DFT results

Within r²SCAN, ScZrS2 [R3m] is found to have a 11 component of the elastic stiffness tensor in Voigt notation of 192 GPa, a 12 component of the elastic stiffness tensor in Voigt notation of 77.7 GPa, a 13 component of the elastic stiffness tensor in Voigt notation of 93.2 GPa, a 33 component of the elastic stiffness tensor in Voigt notation of 196 GPa, a 44 component of the elastic stiffness tensor in Voigt notation of 89.1 GPa and a 14 component of the elastic stiffness tensor in Voigt notation of -23.6 GPa.